CdInAlO4 in R3m, -1% uniaxial strain along [11-20] | PBEsol | strain averaged over the two transverse directions 0.332 %
rhombohedral bismuth ferrite in R3c, +2% uniaxial deformation along [0001] | PBEsol | strain averaged over the two transverse directions -0.327 %